DFT results

α-cristobalite SiO2(101) surface with 4.9 single silanol groups per nm², C atom (in C8H21HfN2O; bonded to 2 H, N and C; one of 4 alike) of the adsorbed product of the step O-Hf(NEt2)3* + H2O → O-Hf(NEt2)2(OH)* + HNEt2 (earlier: Hf(NEt2)4 binds at O-H and loses NEt2 as HNEt2), coverage 0.61 per nm² | r²SCAN+rVV10 (remark: the product may have lower forms) | r(C-H) 1.10 Å | r(C-N) 1.46 Å | d(C–C) 1.53 Å | height relative to the topmost heavy atom of the surface before adsorption 2.1 Å